Computed values

| Crystal | Space group | Case | Method | Remark | Classical capture barrier from the configuration-coordinate curves (electron capture at charge -1) [eV] | Marcus capture barrier (electron capture at charge -1) [eV] |
|---|---|---|---|---|---|---|
| alpha-quartz SiO₂ | P3₂21, trigonal | Cᵢ center, net spin 1 μB at charge -1 and 0 μB at charge -2 | DD-r²SCAN | such barriers missed their lab check, and real ones can be far lower | 0.02 | 0.02 |